{"compound": "glassy InGaZnO₄", "system": "Zn atom (bonded to 4 O; 3.92 Å from the defect) at interstitial H (charge +1; as a hydroxyl; nearest metals Zn at 2.3 Å, Zn at 2.3 Å, Zn at 2.5 Å, In at 2.6 Å and Ga at 2.9 Å)", "method": "LAK on r2SCAN geometries", "remark": "such values missed their lab check; a learned potential made the glass", "C_Q (e²qQ/h) of ⁶⁷Zn [MHz]": 24.4}